adsorbed Mo(CH2CHCHCH2)3 on Mo(110) with preadsorbed H at 11.4 atoms/nm², A = 1.75 nm² | RPBE//rev-vdW-DF2 (remark: the same calculation in rev-vdW-DF2 missed its lab check on clean surfaces; an adsorbed state may be short-lived) | change in E_ads with respect to the pristine surface (positive = less strongly bound) 3.56 eV